DFT results

When a substitutional molybdenum impurity at the niobium site in NbLaBa2O6 (#148) (1 in 4) is calculated with DFT (PBEsol), the theoretical largest energy gap near the Fermi level is 2.414 eV and the theoretical E_gap (HOMO-LUMO) is 0.000 eV.
When a (11-20) film of CaCu2Al (about 10 Å thick, with Ga for the outermost Al) is calculated with r2SCAN meta-GGA, the density of states N(E) averaged over approximately EF ± 0.2 eV is 0.520 states/eV per atom.
We ran r2SCAN meta-GGA on a (100)-oriented surface of SrTe3 (#113) (11.6 Å film) and found that its VBM depth below vacuum is 5.39 eV.
We ran r2SCAN meta-GGA on a (100)-oriented surface of CuRh3 (#139) (7.5 Å film) and found that its work function Φ is 5.02 eV.